Simulation summary

Q: What does PBEsol on rescaled r2SCAN geometries give for an additional Cl atom in a-W36Si14N50 (in one cell, at the most stable site, with nearby atoms W 2.54, W 2.75, N 2.77, N 2.85, W 3.18 Å away, without zero-point energy) (remark: not checked against measurements; a site's energy may be too low, if the glass itself settled; a learned potential made the glass)?
A: The solution energy per atom at the most stable site relative to Cl2 gas is -1.49 eV.

Task: estimate the RPBE on rescaled PBEsol geometries result for an additional O atom in a-VN (begun with parallel moments, in one cell, at the most stable site, with nearby atoms V 1.96, V 1.98, V 2.01, V 2.10 Å away, without zero-point energy) (remark: not checked against measurements; a most stable site has a host atom moved to another place, and a lower one may have been missed; a learned potential made the glass).
Answer: dissolution energy per atom from gaseous triplet O2 at the most stable site -2.85 eV

Task: estimate the RPBE on rescaled r2SCAN geometries result for an additional S atom in a-TiN (no ZPVE, mean of per-cell values) (remark: not checked against measurements; a site's energy may be too low, if the glass itself settled; a most stable site has a host atom moved to another place, and a lower one may have been missed; a learned potential made the glass).
Answer: dissolution energy per atom from gaseous triplet S2 at the most stable site -2.44 eV

Q: What does PBEsol on rescaled r2SCAN geometries give for an additional Cl atom in a-Ta4N5 (no ZPVE, mean of per-cell values) (remark: not checked against measurements; a most stable site has a host atom moved to another place, and a lower one may have been missed; a cell of the glass isn't fully settled; a learned potential made the glass)?
A: The solution energy per atom at the most stable site relative to Cl2 gas is -1.30 eV.

Task: estimate the r²SCAN result for an extra C atom in amorphous Ta50Si20N30 (in one cell, at the most stable site, with nearby atoms Ta 2.16, Ta 2.19, Ta 2.21, Ta 2.21, Ta 2.26, Ta 2.76 Å away, without zero-point energy) (remark: not checked against measurements; a cell of the glass isn't fully settled; a most stable site has a host atom moved to another place, and a lower one may have been missed; a learned potential made the glass).
Answer: heat of solution per atom at the most favorable site, relative to diamond -0.66 eV

Task: estimate the r²SCAN result for an additional Ar atom in a-Ru50Ta50 (no ZPVE, mean of per-cell values) (remark: not checked against measurements; a site's energy may be too low, if the glass itself settled; a most stable site has a host atom moved to another place, and a lower one may have been missed; a learned potential made the glass).
Answer: minimum solution energy per Ar atom, referenced to gaseous Ar 6.31 eV